According to transition-state theory on r2SCAN+rVV10 (no better than guessing on published processes), the initial uptake of tricarbonyl(2,3-dimethylbutadiene)ruthenium with no inhibitor on Si(100)-(2×1), with one Cl on each dimer atom versus methylated amorphous SiO2 (a model of SiOCH), with 2.8 Si-CH3 and 1.4 OH per nm² (precursor pressure of 10 Pa) (remark: this method missed its lab check on sticking probabilities; first steps on ideal surfaces, not a film's selectivity; one patch of a glass that a learned potential made; the limits are for a further step that takes 1 s or no time; the slab may have a lower form; this approach missed its lab check on selectivity; uptake on Cl-terminated Si may be too low; uptake on SiOCH may be too low) has a lower limit of log₁₀[r_uptake(Cl-terminated Si)/r_uptake(SiOCH)] at 250 °C of -5.2, a lower limit of log₁₀[r_uptake(Cl-terminated Si)/r_uptake(SiOCH)] at 350 °C of -3.9, a log₁₀ of the Cl-terminated Si to SiOCH uptake-rate ratio at 250 °C (upper limit) of -3.6 and a log₁₀ of the Cl-terminated Si to SiOCH uptake-rate ratio at 350 °C (upper limit) of -1.3.